DFT results

[HSE06] ordered Cs1.5K0.5S (P-4m2): theoretical largest spacing between adjacent energy levels near the Fermi level = 2.763 eV, theoretical HOMO-LUMO gap = 2.763 eV
[WC] ScBiTe3, neutral Sc-on-Bi antisite in a sheet, 35-atom cell: theoretical largest spacing between adjacent energy levels near the Fermi level = 1.368 eV, theoretical HOMO-LUMO gap = 1.368 eV
[r2SCAN] SnGeSi2O8 (Pm), N substituting for O (site 2 of 8), 12.5% N: theoretical largest spacing between adjacent energy levels near the Fermi level = 1.643 eV, theoretical HOMO-LUMO gap = 1.643 eV
[PBEsol] Rb4IrO4 (C2/m), neutral V_Rb (4-fold site), 36-atom cell (remark: doubtful): theoretical largest spacing between adjacent energy levels near the Fermi level = 0.374 eV, theoretical HOMO-LUMO gap = 0.000 eV
[DD-r2SCANH] Zn7SSe6 (Imm2): theoretical largest spacing between adjacent energy levels near the Fermi level = 2.770 eV, theoretical HOMO-LUMO gap = 2.770 eV
[PBEsol+D3(BJ)] Al2PN (Cm): theoretical largest spacing between adjacent energy levels near the Fermi level = 2.111 eV, theoretical HOMO-LUMO gap = 2.111 eV
[PBE0] MnGa2S2Se2 (P1), In substituting for Ga (site 2 of 2), 1 in 10: theoretical largest spacing between adjacent energy levels near the Fermi level = 3.389 eV, theoretical HOMO-LUMO gap = 3.389 eV, net spin magnetic moment per cell = 25 μ_B, largest local magnetic moment (spin contribution) = 4.498 μ_B
[r2SCAN+D3(BJ)] KYSiS4 (P21), Hf_Y, 1 in 4: theoretical largest spacing between adjacent energy levels near the Fermi level = 2.495 eV, theoretical HOMO-LUMO gap = 0.508 eV